Compound & Symmetry & Theory & Density of states within about 0.2 eV of the Fermi energy [states/eV per atom] \\
\hline
BiPd$_{6}$Ta & P4/mmm & rMS-RPBEl & 0.633 \\